{"formula": "B4P2AsSb", "sg": "R3m", "case": "(11-20) face, 6.7 Å film", "xc": "LDA", "remark": "doubtful: it includes the strain energy of another functional's geometry", "E_surf [J/m²]": 1.61}
{"formula": "Al5P4Sb", "sg": "R3m", "case": "Se atom occupying a P lattice site (site 1 of 4), 1 in 12", "xc": "PBEsol+D3(BJ)", "calculated highest occupied to lowest unoccupied eigenvalue gap [eV]": 0.000}
{"formula": "Ni5Al3", "sg": "Cmmm", "xc": "r2SCAN", "mean density of states in a window of roughly ±0.4 eV centred on E_F [states/eV per atom]": 0.444}
{"formula": "Ta5Pt", "sg": "C2/m", "xc": "r2SCAN", "formation energy from the elements [eV atom⁻¹]": -0.29}
{"formula": "KPO2F2", "sg": "Pnma", "case": "neutral P vacancy, 24-atom cell", "xc": "HSE06", "remark": "doubtful: the result may have an error that comes from the set-up or the analysis", "average outward movement of the atoms coordinating the defect site [Å]": -0.571}
{"formula": "ScNiCu", "sg": "I4mm", "case": "(110) face, 4.5 Å film", "xc": "r2SCAN", "mean NN distance [Å]": 2.357, "distance between the top and bottom atomic planes of the slab [Å]": 2.724, "min. internuclear distance [Å]": 2.309}
{"formula": "Cd2Hg2SSe3", "sg": "P3m1", "xc": "PBEsol", "calculated bandgap [eV]": 0.00}
{"formula": "Sc3AuGa2", "sg": "P4/mmm", "xc": "PBEsol", "formation energy from the elements [eV atom⁻¹]": -0.71}
{"formula": "K3Ag3Sb2", "sg": "R-3m", "xc": "HSE06", "C44 [GPa]": 10.92, "Voigt-Reuss-Hill Poisson ratio ν_VRH": 0.296, "polycrystalline longitudinal sound velocity [km s⁻¹]": 2.683, "polycrystalline transverse sound velocity [km s⁻¹]": 1.445, "Debye temperature from elastic constants [K]": 151.2}
{"formula": "LaIr2Ge", "sg": "I4_1/amd", "xc": "rSCAN", "remark": "doubtful: it includes the strain energy of another functional's geometry", "formation energy from the elements [eV atom⁻¹]": -0.88}
{"formula": "Ba3Fe2InO9", "sg": "P-3m1", "case": "Mn substituting for Fe, 1 in 4", "xc": "r2SCAN", "a-axis lattice constant [Å]": 5.657, "c [Å]": 6.958, "average distance from the dopant site to its 6 nearest neighbors [Å]": 1.960, "relative change in mean atomic volume [%]": -0.308}
{"formula": "CaMg5La2", "sg": "I4/mmm", "case": "(100) face, 12.4 Å film", "xc": "HSE06", "mean density of states in a window of roughly ±0.2 eV centred on E_F [states/eV per atom]": 0.711}